Computed values

Q: What does HSE06 give for a neutral Rh-on-Au antisite defect (RhAu) in tetragonal Ga$_2$AuRhSr in P4/nmm (30-atom host supercell, chemical potentials taken from the elemental phases) (remark: doubtful: it includes the strain energy of another functional's geometry)?
A: The formation energy is -0.4 eV.

Task: estimate the r2SCAN result for a neutral P vacancy (site 4 of 4) in Ga6P4AsSb in P3m1 (36-atom cell, from the pure elements).
Answer: formation energy 3.8 eV

Q: What does PBEsol give for a neutral O interstitial in CaIrCoSi2 in I-4m2 (25-atom cell, from the pure elements)?
A: The formation energy is -1.8 eV.

Q: What does HSE06 give for a neutral Al-on-Cu antisite defect (AlCu) (site 2 of 8) in trigonal Al$_3$Cu$_8$Ru in P3m1 (36-atom host supercell, chemical potentials taken from the elemental phases) (remark: doubtful: it includes the strain energy of another functional's geometry)?
A: The formation energy is -0.5 eV.

Task: estimate the mBEEF result for a neutral Se-on-Sn antisite in K2SnSe3 in P-1 (36-atom cell, from the pure elements) (remark: doubtful: it includes the strain energy of another functional's geometry).
Answer: formation energy 2.2 eV

Task: estimate the r2SCAN+SOC result for a neutral Ba vacancy defect (VBa) in monoclinic AuScBaSe$_3$ in P2$_1$/m (24-atom host supercell, chemical potentials taken from the elemental phases) (remark: doubtful: it includes the strain energy of another functional's geometry).
Answer: formation energy 5.1 eV

Q: What does PET-MAD-S 1.6 (machine-learned potential) give for a neutral Zr-on-Hf antisite in Hf2ZrSn2Se10 in P-1 (30-atom cell, from the pure elements) (remark: doubtful: it includes the strain energy of another functional's geometry)?
A: The formation energy is -0.1 eV.

Q: What does HSE06 give for a neutral Na-on-Li antisite defect (NaLi) in tetragonal LiNaPo in P4/nmm (24-atom host supercell, chemical potentials taken from the elemental phases) (remark: doubtful: it includes the strain energy of another functional's geometry)?
A: The formation energy is 0.5 eV.

Q: What does HSE06 give for a neutral Cr vacancy defect (VCr) (4-fold site) in triclinic Cr$_3$KO$_8$ in P$\bar{1}$ (36-atom host supercell, chemical potentials taken from the elemental phases)?
A: The formation energy is 9.4 eV.

Task: estimate the GAM result for a neutral Ru-on-P antisite in Ru3P2 in P-3m1 (30-atom cell, P-rich) (remark: doubtful: it includes the strain energy of another functional's geometry).
Answer: formation energy 5.0 eV

Task: estimate the r2SCAN result for a neutral Si-on-Mg antisite in Mg2IrSi2 in P4/mbm (40-atom cell, from the pure elements) (remark: doubtful: it includes the strain energy of another functional's geometry).
Answer: formation energy 1.3 eV

Q: What does PBEsol give for a neutral C vacancy defect (VC) in tetragonal ZnFeY$_2$C in P4/mmm (30-atom host supercell, chemical potentials taken from the elemental phases) (remark: doubtful)?
A: The formation energy is 1.9 eV.